Relaxed structures from a DFT study of Sn on Ge's site next to a vacancy of Si in SiGe (F-43m)

They can include metastable forms and reference structures, such as a clean host or a free molecule. Learned potentials proposed many of the starting structures, and made any amorphous part.

A periodic cell (Ge127Si127Sn, charge -1, net moment 1 μB), relaxed in r2SCAN:
255
Lattice="-11.0935 11.0935 11.0935 11.0935 -11.0935 11.0935 11.0935 11.0935 -11.0935" pbc="T T T"
Ge 11.093 11.091 -8.322
Si 9.701 12.479 -6.94
Ge 8.313 11.094 -5.552
Ge 8.321 5.556 -5.546
Ge 11.092 8.32 -5.55
Si 6.93 6.939 -4.157
Si 12.479 6.933 -4.163
Si 4.158 9.708 -4.16
Si 9.698 9.707 -4.167
Si 6.929 12.482 -4.161
Si 4.156 4.173 -4.148
Ge 13.872 2.773 -2.769
Ge 19.413 2.771 -2.772
Ge 11.092 5.546 -2.774
Ge 16.641 5.537 -2.782
Ge 5.546 5.556 -2.766
Ge 2.773 8.323 -2.773
Ge 8.319 8.323 -2.771
Ge 13.864 8.319 -2.773
Ge 5.543 11.096 -2.773
Ge 11.082 11.094 -2.784
Ge 8.317 13.867 -2.773
Si 9.705 1.388 -1.389
Si 15.257 1.385 -1.383
Si 1.388 4.155 -1.388
Si 6.935 4.158 -1.389
Si 12.478 4.159 -1.385
Si 4.161 6.938 -1.381
Si 9.705 6.931 -1.385
Si 15.25 6.917 -1.399
Si 1.386 9.705 -1.385
Si 6.931 9.71 -1.384
Si 12.461 9.704 -1.4
Si 4.155 12.485 -1.388
Ge 8.314 0.004 -0.003
Ge 13.87 0.001 0.007
Ge 0.001 2.77 -0.001
Ge 5.549 2.768 -0.003
Ge 11.092 2.773 0.001
Ge 16.639 2.775 0.003
Ge 2.785 5.535 0
Ge 8.319 5.545 0.001
Ge 13.867 5.547 0
Ge 0.026 8.298 -0.002
Ge 5.547 8.323 0.006
Ge 11.092 8.32 0
Ge 2.77 11.096 0.002
Ge 8.321 11.093 0.002
Ge 5.545 13.875 -0.009
Ge 2.763 16.637 -0.009
Si 9.697 -1.377 1.388
Si 15.255 -1.389 1.389
Si 1.389 1.383 1.385
Si 6.936 1.39 1.388
Si 12.479 1.388 1.391
Si 18.028 1.385 1.383
Si -1.385 4.158 1.385
Si 4.169 4.151 1.388
Si 9.72 4.174 1.39
Si 15.253 4.162 1.392
Si 1.403 6.916 1.386
Si 6.935 6.932 1.391
Si 12.518 6.972 1.386
Si 4.158 9.709 1.389
Si 9.708 9.706 1.392
Si 1.375 12.473 1.393
Si 6.931 12.482 1.384
Si 4.156 15.257 1.382
Si 1.367 18.007 1.385
Ge 8.311 -2.766 2.775
Ge 13.863 -2.772 2.775
Ge 5.545 -0.001 2.775
Ge 11.089 0.004 2.778
Ge 16.636 0.001 2.777
Ge 2.781 2.764 2.775
Ge 8.327 2.781 2.777
Ge 13.862 2.777 2.78
Ge 19.409 2.775 2.771
Ge 0.016 5.531 2.774
Ge 5.55 5.542 2.778
Ge 11.117 5.571 2.774
Ge -2.729 8.298 2.782
Ge 2.776 8.316 2.776
Ge 8.323 8.315 2.78
Ge -0.009 11.076 2.772
Ge 5.548 11.089 2.777
Ge 2.771 13.864 2.767
Ge 8.32 13.864 2.772
Ge -0.033 16.606 2.772
Ge 2.762 19.402 2.771
Si 4.16 -4.158 4.161
Si 9.695 -4.15 4.162
Si 1.388 -1.387 4.161
Si 6.931 -1.382 4.166
Si 12.477 -1.384 4.163
Si 18.025 -1.389 4.157
Si 4.165 1.384 4.166
Si 9.706 1.391 4.169
Si 15.243 1.387 4.17
Si 1.396 4.149 4.162
Si 6.937 4.159 4.169
Si 12.481 4.17 4.171
Si -1.369 6.909 4.163
Si 4.162 6.93 4.163
Si 9.715 6.934 4.171
Si 1.386 9.704 4.16
Si 6.933 9.696 4.17
Si -1.378 12.476 4.174
Si 4.158 12.478 4.157
Si 9.708 12.476 4.159
Si -4.164 15.256 4.168
Si 1.386 15.252 4.157
Si 6.932 15.25 4.155
Si -1.389 18.025 4.156
Ge 13.861 -5.544 5.548
Ge 16.636 -2.773 5.544
Ge -0.007 2.772 5.54
Ge 16.634 2.777 5.548
Ge -2.773 5.545 5.546
Ge 13.879 5.572 5.533
Ge 0.004 8.314 5.549
Ge 11.118 8.333 5.534
Ge 2.775 11.089 5.546
Ge 8.323 11.087 5.549
Ge 5.548 13.861 5.543
Ge 2.774 16.64 5.544
Ge 5.544 -2.77 5.552
Ge 11.09 -2.768 5.551
Ge 2.775 -0.002 5.552
Ge 8.316 0.005 5.558
Ge 13.848 0.003 5.564
Ge 5.551 2.77 5.558
Ge 11.085 2.779 5.565
Ge 2.779 5.544 5.55
Ge 8.325 5.539 5.566
Ge 5.55 8.301 5.565
Ge -2.744 11.08 5.555
Ge 0.013 13.868 5.552
Si 6.933 -4.166 6.93
Si 12.478 -4.157 6.935
Si 4.165 -1.381 6.947
Si 9.704 -1.385 6.942
Si 1.376 1.387 6.927
Si -1.391 4.159 6.933
Si 4.16 4.158 6.942
Si 15.247 4.171 6.929
Si 1.389 6.931 6.935
Si 12.481 6.935 6.931
Si -4.161 6.977 6.887
Si -1.372 9.703 6.948
Si 4.162 9.705 6.934
Si 9.717 9.699 6.93
Si -4.156 12.482 6.912
Si 1.394 12.477 6.939
Si 6.935 12.476 6.933
Si 4.16 15.247 6.928
Si -1.387 15.253 6.928
Si 6.926 1.38 6.956
Si 12.45 1.383 6.965
Si 9.686 4.14 6.972
Si 6.929 6.902 6.967
Ge 11.094 -5.55 8.319
Ge 8.32 -2.779 8.315
Ge 2.761 2.775 8.31
Ge 13.855 2.78 8.324
Ge -0.005 5.548 8.319
Ge 11.089 5.543 8.325
Ge -5.544 5.574 8.292
Ge -2.774 8.322 8.316
Ge 2.776 8.32 8.321
Ge 8.326 8.307 8.325
Ge -5.541 11.1 8.305
Ge 0.01 11.093 8.329
Ge 5.549 11.09 8.322
Ge -2.776 13.864 8.312
Ge 5.543 0.001 8.353
Ge 11.044 0.004 8.375
Ge 8.293 2.749 8.38
Ge 5.55 5.495 8.377
Si 6.935 -6.934 9.708
Si 9.711 -4.162 9.704
Si 6.956 -1.395 9.72
Si -1.389 1.388 9.708
Si 4.144 1.416 9.714
Si 12.454 4.145 9.721
Si -4.164 4.176 9.691
Si 1.382 4.166 9.703
Si -6.939 6.939 9.692
Si -1.393 6.936 9.705
Si 4.157 6.932 9.708
Si 9.69 6.906 9.722
Si -4.165 9.71 9.7
Si 1.392 9.707 9.714
Si 6.937 9.701 9.707
Si -6.932 12.476 9.7
Si 9.607 1.335 9.815
Si 6.877 4.055 9.819
Ge 8.321 -5.544 11.094
Ge 5.548 -2.788 11.06
Ge 2.755 0.003 11.056
Ge 0.001 2.776 11.093
Ge 11.056 2.751 11.111
Ge -2.777 5.548 11.092
Ge 8.295 5.505 11.111
Ge 2.749 5.573 11.091
Ge -5.552 8.32 11.088
Ge -0.013 8.333 11.094
Ge 5.549 8.315 11.096
Ge 11.089 8.309 11.085
Ge -8.321 11.088 11.088
Ge 8.328 11.092 11.085
Ge 8.184 -0.028 11.277
Ge 5.515 2.625 11.279
Si 4.249 -1.292 12.403
Si 6.942 -4.148 12.479
Si 9.724 -1.423 12.459
Si 1.396 1.395 12.477
Si 9.635 4.087 12.514
Si -1.39 4.162 12.479
Si 4.122 4.175 12.452
Si -4.164 6.937 12.478
Si 6.925 6.92 12.487
Si 1.367 6.95 12.479
Si -6.939 9.702 12.479
Si 9.709 9.702 12.475
Sn 6.079 0.538 13.291
Ge 2.85 -2.695 13.831
Ge 5.552 -5.538 13.859
Ge 0.007 0.006 13.859
Ge 8.227 2.67 13.903
Ge 2.75 2.819 13.871
Ge -5.55 5.547 13.865
Ge 5.529 5.533 13.862
Ge -0.016 5.563 13.868
Ge 8.317 8.317 13.861
Si 7.002 -1.279 15.127
Si 4.261 1.457 15.128
Si 4.181 -4.123 15.233
Si 1.421 -1.366 15.233
Si 6.929 -6.931 15.252
Si 1.362 4.178 15.256
Si 4.158 6.93 15.251
Ge 5.589 -2.687 16.549
Ge 2.857 0.041 16.549
Ge -0.003 2.774 16.639
Ge 5.536 2.801 16.647
Ge -2.776 5.543 16.636
Si 4.182 -1.365 17.98
Si 1.428 1.387 17.98
Si -1.389 4.157 18.027
Ge 2.788 -2.758 19.383
Ge 0.026 0.002 19.385
Ge 2.774 2.772 19.409
Si 1.391 -1.393 20.786
Si -1.371 1.383 20.785

A periodic cell (Ge127Si127Sn, charge -1, net moment 1 μB), relaxed in HSE06:
255
Lattice="-11.1025 11.1025 11.1025 11.1025 -11.1025 11.1025 11.1025 11.1025 -11.1025" pbc="T T T"
Ge 11.097 11.098 -8.332
Si 12.486 9.711 -6.943
Si 9.705 12.489 -6.949
Ge 11.098 8.322 -5.558
Ge 8.318 11.101 -5.56
Ge 8.327 5.555 -5.546
Si 9.72 4.167 -4.161
Si 6.94 6.942 -4.158
Si 12.488 6.938 -4.167
Si 9.704 9.712 -4.174
Si 6.936 12.493 -4.168
Si 4.159 4.18 -4.142
Ge 2.774 2.777 -2.774
Ge 8.328 2.776 -2.778
Ge 13.891 2.776 -2.763
Ge 16.654 5.545 -2.785
Ge 5.552 5.563 -2.764
Ge 11.103 5.553 -2.772
Ge 2.776 8.331 -2.775
Ge 8.325 8.331 -2.772
Ge 13.872 8.326 -2.78
Ge 5.549 11.105 -2.777
Ge 11.086 11.102 -2.792
Si 9.717 1.39 -1.386
Si 15.276 1.387 -1.379
Si 1.385 4.164 -1.386
Si 6.94 4.162 -1.386
Si 12.493 4.166 -1.383
Si 4.164 6.947 -1.38
Si 9.713 6.939 -1.385
Si 15.263 6.929 -1.402
Si 1.389 9.719 -1.387
Si 6.938 9.72 -1.385
Si 12.464 9.711 -1.406
Si 4.16 12.496 -1.392
Ge 8.324 0.002 -0.001
Ge 13.886 -0.001 0.008
Ge 5.55 2.773 -0.001
Ge 11.105 2.778 0.003
Ge 16.657 2.78 0.005
Ge 2.779 5.55 0.001
Ge 8.327 5.551 0.002
Ge 13.88 5.557 0
Ge 0.01 8.328 -0.002
Ge 5.552 8.333 0.007
Ge 11.099 8.328 -0.001
Ge 2.774 11.11 0.002
Ge 8.328 11.105 0.002
Ge 5.55 13.887 -0.009
Ge 2.764 16.651 -0.007
Si 9.712 -1.383 1.389
Si 1.386 1.384 1.386
Si 6.94 1.391 1.389
Si 12.494 1.39 1.391
Si 18.045 1.387 1.384
Si 4.166 4.161 1.389
Si 9.731 4.18 1.391
Si 15.269 4.172 1.391
Si 1.394 6.937 1.39
Si 6.941 6.94 1.391
Si 12.534 6.988 1.388
Si -1.38 9.709 1.395
Si 4.162 9.719 1.39
Si 9.716 9.717 1.392
Si 1.377 12.485 1.394
Si 6.937 12.493 1.386
Si 4.158 15.267 1.383
Si 1.354 18.005 1.392
Ge 8.32 -2.77 2.774
Ge 5.546 -0.003 2.773
Ge 11.104 0.002 2.777
Ge 16.654 -0.002 2.775
Ge 2.777 2.77 2.774
Ge 8.335 2.784 2.776
Ge 13.878 2.782 2.779
Ge 0.009 5.546 2.775
Ge 5.554 5.55 2.779
Ge 11.13 5.581 2.772
Ge -2.749 8.324 2.786
Ge 2.778 8.329 2.78
Ge 8.33 8.326 2.781
Ge -0.008 11.109 2.795
Ge 5.553 11.099 2.781
Ge 2.772 13.877 2.773
Ge -0.055 16.591 2.771
Ge 5.548 16.653 2.772
Ge 2.754 19.409 2.771
Si 9.706 -4.155 4.163
Si 6.936 -1.384 4.164
Si 12.493 -1.389 4.162
Si 18.039 -1.395 4.157
Si 4.164 1.386 4.164
Si 9.718 1.393 4.166
Si 15.263 1.39 4.166
Si 1.392 4.159 4.162
Si 6.943 4.164 4.168
Si 12.496 4.179 4.168
Si -1.375 6.93 4.166
Si 4.165 6.939 4.165
Si 9.726 6.944 4.17
Si 1.388 9.716 4.167
Si 6.939 9.704 4.175
Si -1.369 12.515 4.202
Si 4.162 12.489 4.162
Si 9.716 12.486 4.165
Si -4.137 15.249 4.171
Si 1.386 15.264 4.166
Si 6.937 15.264 4.16
Si -1.391 18.031 4.161
Si 4.161 18.041 4.161
Ge 5.547 -2.774 5.549
Ge 16.652 -2.782 5.548
Ge 2.771 -0.002 5.547
Ge -0.013 2.776 5.538
Ge -2.776 5.557 5.549
Ge 13.894 5.583 5.535
Ge 11.127 8.341 5.538
Ge 5.552 13.873 5.549
Ge 2.775 16.653 5.548
Ge 13.875 -5.55 5.554
Ge 11.102 -2.772 5.55
Ge 8.324 0.007 5.552
Ge 13.87 0.002 5.559
Ge 5.553 2.774 5.554
Ge 11.1 2.785 5.56
Ge 16.649 2.782 5.55
Ge 8.333 5.548 5.562
Ge 2.779 5.551 5.551
Ge 0.004 8.326 5.557
Ge 5.555 8.307 5.572
Ge -2.73 11.099 5.575
Ge 2.779 11.101 5.556
Ge 8.33 11.095 5.556
Ge -5.55 13.919 5.573
Ge 0.027 13.881 5.575
Si 9.712 -6.939 6.941
Si 6.936 -4.166 6.932
Si 12.489 -4.159 6.94
Si 4.16 -1.387 6.939
Si 9.713 -1.383 6.937
Si 15.267 -1.389 6.936
Si 1.369 1.388 6.922
Si 6.932 1.382 6.949
Si -1.393 4.166 6.936
Si 4.161 4.161 6.94
Si 15.261 4.179 6.933
Si 1.391 6.938 6.941
Si 12.492 6.942 6.937
Si -4.164 6.988 6.895
Si 4.167 9.711 6.943
Si 9.723 9.703 6.939
Si -4.156 12.494 6.928
Si 6.941 12.487 6.941
Si 4.164 15.261 6.934
Si 12.476 1.39 6.953
Si 9.7 4.151 6.963
Si 6.935 6.903 6.972
Si -1.37 9.711 6.964
Si 1.405 12.491 6.958
Ge 8.326 -8.327 8.329
Ge 11.101 -5.548 8.328
Ge 8.328 -2.775 8.316
Ge 5.531 0.006 8.334
Ge -2.779 2.778 8.324
Ge 2.751 2.779 8.299
Ge 13.869 2.785 8.329
Ge 11.099 5.547 8.33
Ge -5.549 5.581 8.298
Ge -0.004 5.553 8.326
Ge -2.775 8.328 8.329
Ge 2.782 8.322 8.33
Ge 8.332 8.306 8.335
Ge -5.546 11.111 8.319
Ge 0.016 11.102 8.342
Ge 5.556 11.098 8.331
Ge 11.077 0.001 8.352
Ge 8.304 2.76 8.363
Ge 5.556 5.489 8.382
Si 6.94 -6.936 9.716
Si 9.713 -4.156 9.715
Si 6.931 -1.394 9.706
Si -1.39 1.39 9.712
Si 4.124 1.411 9.695
Si -4.167 4.18 9.698
Si 1.384 4.167 9.709
Si 12.466 4.151 9.729
Si -6.946 6.944 9.703
Si -1.392 6.939 9.716
Si 4.165 6.929 9.717
Si 9.693 6.898 9.735
Si -4.168 9.717 9.712
Si 1.398 9.712 9.725
Si 6.943 9.705 9.716
Si 12.49 9.703 9.706
Si -6.941 12.486 9.713
Si 9.659 1.362 9.77
Si 6.885 4.044 9.823
Ge 11.1 -8.327 11.103
Ge 8.324 -5.541 11.104
Ge 5.54 -2.779 11.075
Ge 2.751 -0.005 11.056
Ge 0.002 2.776 11.1
Ge 11.066 2.76 11.125
Ge 8.301 5.487 11.129
Ge -2.778 5.551 11.102
Ge 2.77 5.555 11.102
Ge -5.557 8.326 11.099
Ge -0.004 8.33 11.104
Ge 5.557 8.314 11.106
Ge 11.093 8.306 11.097
Ge -8.333 11.095 11.099
Ge 8.335 11.099 11.094
Ge 8.254 -0.033 11.174
Ge 5.525 2.569 11.253
Si 4.267 -1.259 12.419
Si 9.713 -6.935 12.489
Si 6.942 -4.14 12.486
Si 1.398 1.391 12.483
Si 9.606 4.044 12.544
Si 4.155 4.147 12.464
Si -1.39 4.162 12.488
Si -4.167 6.94 12.488
Si 1.382 6.942 12.489
Si 6.932 6.914 12.497
Si -6.951 9.704 12.49
Si 4.169 9.708 12.492
Si 9.713 9.704 12.486
Sn 6.038 0.572 13.39
Ge 2.861 -2.682 13.836
Ge 8.321 -8.323 13.874
Ge 5.557 -5.534 13.871
Ge 0.007 0.008 13.872
Ge 8.175 2.568 13.903
Ge -2.775 2.773 13.879
Ge 2.753 2.817 13.877
Ge 5.55 5.515 13.879
Ge -0.012 5.563 13.877
Ge 2.779 8.32 13.88
Ge 8.323 8.314 13.873
Si 4.185 -4.115 15.244
Si 1.422 -1.367 15.245
Si 7.009 -1.259 15.162
Si 4.243 1.477 15.187
Si 6.935 -6.931 15.263
Si 1.366 4.18 15.27
Si 4.169 6.923 15.26
Ge 5.593 -2.682 16.568
Ge 2.849 0.035 16.579
Ge -2.777 5.55 16.65
Ge -0.002 2.777 16.655
Si 4.184 -1.367 18.007
Si 1.425 1.389 18.004
Ge 2.788 -2.762 19.404
Ge 0.023 -0.001 19.406
Si -1.375 1.385 20.804

A periodic cell (Ge127Si127Sn, charge -2), relaxed in HSE06:
255
Lattice="-11.1025 11.1025 11.1025 11.1025 -11.1025 11.1025 11.1025 11.1025 -11.1025" pbc="T T T"
Si 9.715 9.719 -9.713
Ge 8.325 8.337 -8.316
Si 6.938 9.722 -6.93
Si 12.472 9.701 -6.938
Ge 13.879 5.554 -5.554
Ge 11.09 8.313 -5.552
Ge 5.546 8.329 -5.548
Ge 8.33 11.108 -5.548
Si 15.27 4.169 -4.165
Si 6.934 6.938 -4.161
Si 12.476 6.926 -4.161
Si 9.716 9.716 -4.161
Si 6.937 12.488 -4.161
Ge 2.773 2.782 -2.769
Ge 8.321 2.773 -2.772
Ge 11.092 5.541 -2.777
Ge 5.544 5.553 -2.769
Ge 8.325 8.328 -2.775
Ge 13.863 8.307 -2.778
Ge 5.548 11.094 -2.767
Ge 5.55 16.647 -2.784
Si 4.165 1.394 -1.381
Si 9.713 1.385 -1.386
Si 1.39 4.174 -1.374
Si 6.933 4.161 -1.381
Si 12.498 4.163 -1.396
Si 4.153 6.936 -1.374
Si 9.71 6.938 -1.387
Si 6.934 9.698 -1.371
Si 12.492 9.71 -1.383
Si 4.155 12.485 -1.387
Si 6.938 15.257 -1.395
Si 4.163 18.034 -1.396
Ge 2.776 -0.001 0.003
Ge 8.326 0.001 0.009
Ge 19.429 0.001 0
Ge 0.029 2.773 0.03
Ge 5.559 2.767 0.017
Ge 11.116 2.776 -0.012
Ge 16.657 2.78 -0.002
Ge 2.792 5.534 0.033
Ge 8.327 5.55 0.003
Ge 13.882 5.553 -0.001
Ge 5.553 8.297 0.03
Ge 11.1 8.327 0
Ge 2.758 11.094 -0.006
Ge 8.325 11.102 0
Ge 5.546 13.875 -0.002
Ge 2.774 16.649 -0.001
Ge 0 19.431 0
Si 15.266 -1.379 1.396
Si 1.436 1.391 1.437
Si 6.944 1.382 1.412
Si 12.503 1.386 1.374
Si 18.044 1.392 1.389
Si 4.187 4.139 1.438
Si -1.375 4.174 1.391
Si 9.728 4.163 1.37
Si 15.266 4.164 1.389
Si 1.389 6.938 1.389
Si 6.936 6.89 1.437
Si 12.491 6.939 1.388
Si 4.153 9.701 1.391
Si 9.71 9.714 1.389
Si 1.356 12.496 1.356
Si 6.934 12.488 1.389
Si 4.162 15.266 1.389
Si 1.387 18.04 1.388
Ge 13.876 -2.774 2.781
Ge 0.002 -0.001 2.777
Ge 5.544 -0.041 2.766
Ge 11.122 0.002 2.761
Ge 16.653 0.008 2.782
Ge -2.77 2.782 2.774
Ge 8.367 2.783 2.766
Ge 13.875 2.779 2.777
Ge 0.032 5.534 2.793
Ge 11.103 5.554 2.773
Ge 2.792 8.294 2.793
Ge 8.327 8.324 2.777
Ge -0.007 11.094 2.758
Ge 5.544 11.096 2.774
Ge 11.092 11.104 2.786
Ge 2.757 13.874 2.758
Ge 8.318 13.879 2.782
Ge -0.002 16.649 2.774
Ge 2.772 19.428 2.773
Ge 2.873 2.723 2.874
Ge 5.604 5.453 2.874
Si 6.969 -1.393 4.14
Si 9.719 1.358 4.14
Si 4.167 -4.152 4.168
Si 9.713 -4.159 4.163
Si 15.265 -4.164 4.164
Si 12.485 -1.387 4.163
Si -1.382 1.394 4.166
Si 15.26 1.39 4.168
Si 1.437 4.139 4.188
Si 12.479 4.159 4.168
Si -1.375 6.936 4.153
Si 4.187 6.889 4.188
Si 9.728 6.957 4.164
Si 1.39 9.701 4.153
Si 6.933 9.708 4.166
Si -1.388 12.485 4.155
Si 4.154 12.49 4.154
Si 9.706 12.491 4.172
Si 1.388 15.266 4.163
Si -1.397 18.034 4.164
Si 4.296 1.317 4.296
Si 7.009 4.03 4.297
Ge 5.546 -2.746 5.546
Ge 2.765 -0.041 5.544
Ge 8.153 0.173 5.519
Ge 11.072 2.781 5.547
Ge 16.653 2.779 5.548
Ge -2.77 5.553 5.545
Ge 8.367 5.561 5.544
Ge 13.875 5.55 5.548
Ge -5.548 8.329 5.547
Ge -2.767 11.094 5.549
Ge 2.773 11.096 5.545
Ge -0.002 13.875 5.547
Ge 5.548 13.878 5.548
Ge 8.323 -5.542 5.557
Ge 13.86 -5.534 5.556
Ge 11.047 -2.72 5.558
Ge 13.868 0.003 5.557
Ge 0.016 2.767 5.56
Ge 2.874 5.453 5.604
Ge 0.029 8.297 5.554
Ge 5.559 8.31 5.56
Ge 11.116 8.339 5.551
Ge 8.321 11.099 5.554
Ge -2.785 16.647 5.551
Sn 6.135 2.19 6.136
Si 9.715 -6.931 6.944
Si 15.256 -6.93 6.939
Si 6.93 -4.142 6.931
Si 12.458 -4.132 6.934
Si 15.257 -1.389 6.944
Si 9.602 -1.276 6.875
Si 1.411 1.382 6.945
Si 12.468 1.396 6.931
Si -1.382 4.161 6.933
Si 15.26 4.159 6.937
Si -4.161 6.938 6.935
Si 1.436 6.89 6.936
Si 6.944 6.915 6.945
Si 12.503 6.953 6.941
Si -6.931 9.722 6.939
Si -1.372 9.698 6.935
Si 4.165 9.708 6.933
Si 9.713 9.713 6.942
Si -4.161 12.488 6.938
Si 1.388 12.488 6.935
Si 6.941 12.492 6.942
Si -1.396 15.257 6.939
Si 4.139 -1.393 6.969
Si 4.296 4.03 7.01
Si 9.719 4.187 6.969
Ge 5.519 0.173 8.154
Ge 8.153 2.808 8.154
Ge 8.335 -8.324 8.336
Ge 5.556 -5.541 8.324
Ge 11.096 -5.534 8.335
Ge 13.86 -2.77 8.335
Ge 8.299 -2.715 8.3
Ge 0.009 0.001 8.326
Ge 11.042 0.027 8.3
Ge -2.773 2.773 8.322
Ge 13.868 2.77 8.324
Ge 0.002 5.55 8.328
Ge 11.122 5.566 8.325
Ge -8.317 8.337 8.326
Ge -2.776 8.328 8.326
Ge 2.776 8.324 8.328
Ge 8.326 8.318 8.326
Ge -5.549 11.108 8.33
Ge -0.001 11.102 8.326
Ge 5.554 11.099 8.322
Ge 2.782 13.879 8.319
Ge 2.765 2.783 8.368
Ge 5.544 5.561 8.368
Si 6.874 -1.276 9.603
Si 9.602 1.453 9.603
Si 9.73 -9.71 9.731
Si 6.944 -6.931 9.716
Si 4.162 -4.159 9.714
Si 9.692 -4.125 9.693
Si 12.451 -1.366 9.693
Si -1.386 1.385 9.714
Si 4.139 1.358 9.72
Si 1.369 4.163 9.729
Si 6.969 4.187 9.72
Si 12.485 4.164 9.714
Si -1.387 6.938 9.71
Si 9.719 6.937 9.72
Si 4.164 6.957 9.729
Si -9.714 9.719 9.716
Si -4.161 9.716 9.717
Si 1.389 9.714 9.71
Si 6.941 9.713 9.714
Si 4.172 12.491 9.707
Ge 5.557 -2.721 11.048
Ge 8.299 0.027 11.042
Ge 11.047 2.769 11.048
Ge 8.335 -5.534 11.097
Ge 11.097 -2.77 11.097
Ge 2.76 0.002 11.123
Ge -0.012 2.776 11.116
Ge 5.546 2.781 11.073
Ge -2.778 5.541 11.093
Ge 2.772 5.554 11.104
Ge 8.324 5.566 11.123
Ge -5.552 8.313 11.091
Ge 0 8.327 11.101
Ge 5.55 8.339 11.116
Ge 2.785 11.104 11.093
Si 6.933 -4.132 12.459
Si 4.162 -1.387 12.486
Si 9.692 -1.366 12.452
Si 1.373 1.386 12.504
Si 6.93 1.396 12.468
Si -1.397 4.163 12.498
Si 4.167 4.159 12.479
Si 9.713 4.164 12.486
Si -4.162 6.926 12.476
Si 1.387 6.939 12.492
Si 6.94 6.953 12.504
Si -6.939 9.701 12.473
Si -1.384 9.71 12.492
Ge 5.555 -5.533 13.861
Ge 2.78 -2.774 13.877
Ge 8.335 -2.77 13.861
Ge 5.556 0.003 13.868
Ge 2.776 2.779 13.876
Ge 8.323 2.77 13.868
Ge -5.555 5.554 13.879
Ge -0.002 5.553 13.883
Ge 5.548 5.55 13.876
Ge -2.778 8.307 13.864
Si 6.939 -6.93 15.257
Si 4.163 -4.164 15.265
Si 1.395 -1.379 15.267
Si 6.944 -1.389 15.258
Si 4.168 1.39 15.261
Si -4.166 4.169 15.271
Si 1.388 4.164 15.266
Si 6.936 4.159 15.261
Ge 2.782 0.008 16.654
Ge -0.002 2.78 16.657
Ge 5.548 2.779 16.654
Si 1.388 1.392 18.044
Ge -0.001 0.001 19.43
